Computed values

When Se incorporated on the B sublattice (SeB) in BSc₃Tl (space group R3̄m) (on 1 of 7 sublattice sites) is calculated with rev-vdW-DF2, the density of states within about 0.4 eV of the Fermi level is 0.813 states/eV per atom.
We ran r2SCAN+D3(BJ)+SOC on a 2D sheet of Se₆TeTi₂ (space group C2/m) (1-layer slab) and found that its electron affinity is 5.21 eV.